Within GGA-PBE, Sc4GaN5 [C2/m] ((100)-plane biaxial strain: +2%) is found to have a longest Ga–neighbour distance in the first coordination sphere of 2.256 angstrom and an out-of-plane strain normal to (100) of -1.150 %.
Within r²SCAN, In2Ga3AlAs6 [P1] ((001)-plane biaxial strain: -1.2%) is found to have a longest Ga–neighbour distance in the first coordination sphere of 2.478 angstrom and an out-of-plane strain normal to (001) of 0.522 %.
Within GGA-PBEsol, InGa4AlN6 [Cm] ((010)-plane biaxial strain: -2%) is found to have a longest Ga–neighbour distance in the first coordination sphere of 1.978 angstrom and an out-of-plane strain normal to (010) of 1.504 %.
Within GGA-PBEsol, Ga5P2AsSb2 [Cm] ([001] axis strained uniaxially by -3%) is found to have a longest Ga–neighbour distance in the first coordination sphere of 2.631 angstrom and a mean ε_trans of 0.633 %.
Within GGA-PBE, Ga7P6As [Imm2] ([100] axis strained uniaxially by -2%) is found to have a longest Ga–neighbour distance in the first coordination sphere of 2.468 angstrom and a mean ε_trans of 0.425 %.
InGaAlSb3 [Imm2] ([001] axis strained uniaxially by +0.5%) was studied in GGA-PBEsol, where its longest Ga–neighbour distance in the first coordination sphere equals 2.675 angstrom and its mean ε_trans equals -0.166 %.
Ni2GaAs [Pmc2_1] ((001)-plane biaxial strain: +2%) was studied in GGA-PBEsol, where its longest Ga–neighbour distance in the first coordination sphere equals 2.529 angstrom and its out-of-plane strain normal to (001) equals -2.324 %.
Within GGA-PBEsol, InGa2P3 [Imm2] (-2% biaxial strain in the (001) plane) is found to have a longest Ga–neighbour distance in the first coordination sphere of 2.356 angstrom and an out-of-plane strain normal to (001) of 1.895 %.
Within GGA-PBE, α-Ga4GeO8 (at 6 GPa) is found to have a longest Ga–neighbour distance in the first coordination sphere of 2.081 angstrom and a volume change of -4.018 %.
Within GGA-PBE, Ga2PAs [Pmc21] (+2.4% uniaxial strain along [010]) is found to have a longest Ga–neighbour distance in the first coordination sphere of 2.512 angstrom and a mean ε_trans of -0.471 %.
In3GaPSb2As [Pmm2] ([001] axis strained uniaxially by -1%) was studied in GGA-PBEsol, where its longest Ga–neighbour distance in the first coordination sphere equals 2.617 angstrom and its mean ε_trans equals 0.351 %.
Within GGA-PBEsol, InGaNAs [Pm] ([010] axis strained uniaxially by +1%) is found to have a longest Ga–neighbour distance in the first coordination sphere of 2.147 angstrom and a mean ε_trans of -0.260 %.
Within GGA-PBEsol, GaAl3As4 [Amm2] ([100] axis strained uniaxially by -3%) is found to have a longest Ga–neighbour distance in the first coordination sphere of 2.453 angstrom and a mean ε_trans of 0.742 %.
GaAlO3 [Cm] (-0.8% biaxial strain in the (001) plane) was studied in GGA-PBE, where its longest Ga–neighbour distance in the first coordination sphere equals 2.101 angstrom and its out-of-plane strain normal to (001) equals 0.448 %.
Cu2InGaO4 [C2/m] ([001] axis strained uniaxially by -1%) was studied in r²SCAN, where its longest Ga–neighbour distance in the first coordination sphere equals 2.038 angstrom and its mean ε_trans equals 0.259 %.
GaInPSb [Pmm2] was studied in GGA-PBE, where its longest Ga–neighbour distance in the first coordination sphere equals 2.658 angstrom.
Within GGA-PBE, GaAlN2O8 [C2] ((001)-plane biaxial strain: -1.6%) is found to have a longest Ga–neighbour distance in the first coordination sphere of 1.929 angstrom and an out-of-plane strain normal to (001) of 1.181 %.
In2Ga2SeTe3 [Fmm2] was studied in GGA-PBE, where its longest Ga–neighbour distance in the first coordination sphere equals 2.687 angstrom.
GaAl2As3 [Imm2] ([100] axis strained uniaxially by -2.4%) was studied in GGA-PBEsol, where its longest Ga–neighbour distance in the first coordination sphere equals 2.464 angstrom and its mean ε_trans equals 0.601 %.
La2FeNiGa4 [Amm2] ((001)-plane biaxial strain: +3.6%) was studied in GGA-PBE, where its longest Ga–neighbour distance in the first coordination sphere equals 2.642 angstrom and its out-of-plane strain normal to (001) equals -2.202 %.
ScGaAl6N8 [C2/m] ((100)-plane biaxial strain: -1.5%) was studied in GGA-PBEsol, where its longest Ga–neighbour distance in the first coordination sphere equals 2.158 angstrom and its out-of-plane strain normal to (100) equals 1.222 %.
In2GaAlN4 [Cm] ([100] axis strained uniaxially by -2%) was studied in GGA-PBE, where its longest Ga–neighbour distance in the first coordination sphere equals 2.024 angstrom and its mean ε_trans equals 0.542 %.
Within GGA-PBEsol, In2Ga3P2As3 [Imm2] is found to have a longest Ga–neighbour distance in the first coordination sphere of 2.464 angstrom.
Ga2AlSb3 [Imm2] ((001)-plane biaxial strain: +3.6%) was studied in GGA-PBE, where its longest Ga–neighbour distance in the first coordination sphere equals 2.732 angstrom and its out-of-plane strain normal to (001) equals -3.210 %.